{"formula": "Cs2NaTbCl6", "sg": "Fm-3m", "xc": "r2SCAN", "average volume per atom [Å³ per atom]": 31.1}
{"formula": "TON-framework SiGeO4 containing 9 –CF2– bridges", "xc": "PBE-D3", "RI": 1.613, "static dielectric constant (k value)": 4.44, "theoretical density [g/cm^3]": 2.70}
{"formula": "hexagonal CsScO2", "sg": "P6_3/mmc", "xc": "r2SCAN", "optical dielectric constant calculated with r2SCAN": 4.23}
{"formula": "tetragonal HoSF", "sg": "P4/nmm", "xc": "r2SCAN", "enthalpy of formation [eV per atom]": -3.36}
{"formula": "orthorhombic RbVO2(OH)2", "sg": "Fdd2", "xc": "r2SCAN", "net magnetization [μB per atom]": 0.00}
{"formula": "orthorhombic Ba2CuO2I", "sg": "Pmmn", "xc": "HSE06", "calculated band gap [eV]": 3.49}
{"formula": "rhombohedral SiTe", "sg": "R3m", "xc": "r2SCAN+D4", "average volume per atom [Å³ per atom]": 26.0}
{"formula": "Si: the Si(001) surface with 1 Al and 3 N added, structure f159b1", "xc": "r2SCAN", "E_rel (start = 0) [eV]": -4.85}
{"formula": "hexagonal Mg2Cu3Si (10-10) surface", "sg": "P6_3/mmc", "xc": "r2SCAN", "E_surf [J/m^2]": 1.33}
{"formula": "InAcI", "sg": "R-3m", "xc": "r2SCAN+rVV10", "theoretical density [g/cm^3]": 6.63, "cohesive energy of the solid [eV per atom]": 3.85}
{"formula": "CsZnSb", "sg": "P63/mmc", "xc": "r2SCAN+rVV10", "average volume per atom [Å³ per atom]": 35.6}
{"formula": "ThTe2I2", "sg": "C2/m", "xc": "HSE06", "calculated E_g^dir [eV]": 1.49}